Calculated properties

PBEsol (partly with r2SCAN force constants) + T-matrix and Boltzmann transport predicts that magnesium on a lattice site in diamond cubic silicon (Fd-3m) (1×10²⁰ cm⁻³ of defects in the -2 charge state, neglecting phonon-carrier scattering) (remark: the same calculation in r2SCAN missed its lab check on dopants that give free carriers) has an average rate of phonon scattering by defects at 1 THz of 0.32 ns⁻¹, an average rate of phonon scattering by defects at 1.5 THz of 1.9 ns⁻¹, an average rate of phonon scattering by defects at 2 THz of 10 ns⁻¹, an average rate of phonon scattering by defects at 3 THz of 210 ns⁻¹, an average rate of phonon scattering by defects at 4 THz of 150 ns⁻¹ and an average rate of phonon scattering by defects at 6 THz of 100 ns⁻¹. B3LYP-D4/C-PCM predicts that the Ga-As bond-breaking step in wet etching of GaAs (modeled by the Ga(OH)₂(H₂O)-AsH₂ cluster) by liquid water (hydrolysis pathway, in pure water, 4 extra water molecules treated explicitly) (remark: this method missed its lab check; the metal has fewer neighbors than in many solids, so may react far more easily than its film; the metal may hold too few waters; ωB97M-V's barriers on metals are below measured ones) has a Gibbs free energy rise ΔG (25 °C, between the two barrier-defining points of ωB97M-V) of 74.5 kJ/mol. a collision-limit estimate on CCSD(T)//PBE0-D3(BJ) gives the gas-phase reaction Fe(CO)4(py) → Fe(CO)4 + pyridine (py: pyridine) (remark: not checked against measurements; a ground state's spin is unsure; a large T1 diagnostic) a log10 of the upper limit to the high-pressure-limit rate constant (s⁻¹) at 200 °C of 3.0, a log10 of the upper limit to the high-pressure-limit rate constant (s⁻¹) at 300 °C of 5.9 and a log10 of the upper limit to the high-pressure-limit rate constant (s⁻¹) at 400 °C of 8.0. r2SCAN predicts that GaN (P63mc) with Se on 2.08% of the N sites (9.2×10²⁰ cm⁻³) (periodic array of neutral dopants, at the undoped r2SCAN lattice, no spin-orbit coupling) (remark: not checked against measurements) has an Ω_cell × rms electron–dopant matrix element M_kk′ for k and k′ 0.61 Å⁻¹ apart at 1.21 eV from the band edge of 50 eV Å³.